Computed values

r2SCAN + T-matrix and Boltzmann transport predicts that the C vacancy in 4H-SiC (4H, C(k) site, q = +2, free-carrier scattering neglected, directionally averaged) (remark: this method missed its lab check on dopants that give free carriers; the defect's scattering is probably a little low; a lower structure may have been missed; this charge state may not be the stable one) has a defect concentration at which κ_latt(300 K) is 10% below its defect-free value of 3.3e+18 cm⁻³ and a defect concentration at which κ_latt(300 K) is 50% below its defect-free value of 6.6e+19 cm⁻³.

r2SCAN + T-matrix and Boltzmann transport predicts that interstitial Li in wurtzite GaN (space group P63mc) (charge +1, no free-carrier scattering, averaged over directions) (remark: this method missed its lab check on dopants that give free carriers; the defect's scattering is probably a little low) has a defect concentration at which κ_latt(300 K) is 10% below its defect-free value of 1.5e+19 cm⁻³ and a defect concentration at which κ_latt(300 K) is 50% below its defect-free value of 3.3e+20 cm⁻³.

HSE06 (partly with r2SCAN force constants) + T-matrix and Boltzmann transport predicts that substitutional Zn (ZnC) in diamond (C) (-2 charge state, excluding phonon scattering by free carriers) (remark: the same calculation in r2SCAN missed its lab check on dopants that give free carriers; from a small supercell, whose images affect the defect strongly) has a defect concentration at which κ_latt(300 K) is 10% below its defect-free value of 1.3e+18 cm⁻³ and a defect concentration at which κ_latt(300 K) is 50% below its defect-free value of 2e+19 cm⁻³.

HSE06 (partly with r2SCAN force constants) + T-matrix and Boltzmann transport predicts that Ga-site Be (BeGa) in GaAs (-1 charge state, excluding phonon scattering by free carriers) (remark: the same calculation in r2SCAN missed its lab check on dopants that give free carriers; the defect's scattering is probably a little low) has a defect concentration at which κ_latt(300 K) is 10% below its defect-free value of 3.1e+19 cm⁻³ and a defect concentration at which κ_latt(300 K) is 50% below its defect-free value of 5.4e+20 cm⁻³.

PBEsol (partly with r2SCAN force constants) + T-matrix and Boltzmann transport gives F on O's site in rutile SnO2 (space group P42/mnm) (charge +1, no free-carrier scattering, averaged over directions) (remark: the same calculation in r2SCAN missed its lab check on dopants that give free carriers; the defect's scattering is probably a little low) a defect concentration at which κ_latt(300 K) is 10% below its defect-free value of 1.3e+20 cm⁻³.

HSE06 (partly with r2SCAN force constants) + T-matrix and Boltzmann transport predicts that Mg-site B (BMg) in MgO (neutral, off-center B, 1 unpaired electron) (remark: the same calculation in r2SCAN missed its lab check; leaves out scattering by the defect's spin or reorientation) has a defect concentration at which κ_latt(300 K) is 10% below its defect-free value of 2.7e+19 cm⁻³ and a defect concentration at which κ_latt(300 K) is 50% below its defect-free value of 4.5e+20 cm⁻³.

r2SCAN + T-matrix and Boltzmann transport predicts that In-site Si (SiIn) in ZnInGaO4 (space group R3m) (ordered cell, q = +1, no phonon-electron scattering, isotropic average) (remark: this method missed its lab check on dopants that give free carriers; the defect's scattering is probably a little low; the real, disordered material conducts heat much less well) has a defect concentration at which κ_latt(300 K) is 10% below its defect-free value of 8e+19 cm⁻³.

HSE06 (partly with r2SCAN force constants) + T-matrix and Boltzmann transport gives a Cu interstitial defect (Cu_i) in cubic BAs (+1 charge state, excluding phonon scattering by free carriers) (remark: the same calculation in r2SCAN missed its lab check on dopants that give free carriers) a defect concentration at which κ_latt(300 K) is 10% below its defect-free value of 4.8e+17 cm⁻³ and a defect concentration at which κ_latt(300 K) is 50% below its defect-free value of 5.1e+18 cm⁻³.

r2SCAN + T-matrix and Boltzmann transport gives Al-site Ta (TaAl) in alpha-Al2O3 (space group R-3c) (charge state +2, free-carrier scattering neglected, directionally averaged) (remark: this method missed its lab check on dopants that give free carriers; the defect's scattering is probably a little low; may not be converged in the phonon mesh) a defect concentration at which κ_latt(300 K) is 10% below its defect-free value of 1.2e+19 cm⁻³ and a defect concentration at which κ_latt(300 K) is 50% below its defect-free value of 2.2e+20 cm⁻³.

PBEsol (partly with r2SCAN force constants) + T-matrix and Boltzmann transport gives Zr on Ga's site in zinc-blende GaP (space group F-43m) (charge +1, no free-carrier scattering) (remark: the same calculation in r2SCAN missed its lab check on dopants that give free carriers; the defect's scattering is probably a little low; from a small supercell, whose images affect the defect strongly) a defect concentration at which κ_latt(300 K) is 10% below its defect-free value of 1.5e+18 cm⁻³ and a defect concentration at which κ_latt(300 K) is 50% below its defect-free value of 3.2e+19 cm⁻³.

HSE06 (partly with r2SCAN force constants) + T-matrix and Boltzmann transport predicts that a Cu interstitial defect (Cu_i) in InAs (+1 charge state, excluding phonon scattering by free carriers) (remark: the same calculation in r2SCAN missed its lab check on dopants that give free carriers; the defect's scattering is probably a little low; rough, as an atom is too loosely held to be harmonic) has a defect concentration at which κ_latt(300 K) is 10% below its defect-free value of 1.3e+19 cm⁻³ and a defect concentration at which κ_latt(300 K) is 50% below its defect-free value of 2e+20 cm⁻³.

r2SCAN + T-matrix and Boltzmann transport predicts that Mn on Ge's site in zinc-blende GeSi (space group F-43m) (ordered model, neutral, 3 unpaired electrons) (remark: this method missed its lab check; leaves out scattering by the defect's spin or reorientation; rough, as its electronic state depends on the k-points; the real, disordered material conducts heat much less well) has a defect concentration at which κ_latt(300 K) is 10% below its defect-free value of 4.8e+17 cm⁻³ and a defect concentration at which κ_latt(300 K) is 50% below its defect-free value of 1.4e+19 cm⁻³.

PBEsol (partly with r2SCAN force constants) + T-matrix and Boltzmann transport predicts that Sr on Al's site in wurtzite AlN (space group P63mc) (charge -1, no free-carrier scattering, averaged over directions) (remark: the same calculation in r2SCAN missed its lab check on dopants that give free carriers; the defect's scattering is probably a little low) has a defect concentration at which κ_latt(300 K) is 10% below its defect-free value of 1.8e+18 cm⁻³ and a defect concentration at which κ_latt(300 K) is 50% below its defect-free value of 4e+19 cm⁻³.

PBEsol (partly with r2SCAN force constants) + T-matrix and Boltzmann transport gives substitutional Ir (IrSi) in Si (neutral charge state with 1 unpaired electron) (remark: the same calculation in r2SCAN missed its lab check; leaves out scattering by the defect's spin or reorientation; rough, as its electronic state depends on the k-points) a defect concentration at which κ_latt(300 K) is 10% below its defect-free value of 8.8e+17 cm⁻³ and a defect concentration at which κ_latt(300 K) is 50% below its defect-free value of 2.9e+19 cm⁻³.

HSE06 (partly with r2SCAN force constants) + T-matrix and Boltzmann transport gives P-site Ge (GeP) in InP (-1 charge state, excluding phonon scattering by free carriers) (remark: the same calculation in r2SCAN missed its lab check on dopants that give free carriers; the defect's scattering is probably a little low) a defect concentration at which κ_latt(300 K) is 10% below its defect-free value of 8.8e+18 cm⁻³ and a defect concentration at which κ_latt(300 K) is 50% below its defect-free value of 1.7e+20 cm⁻³.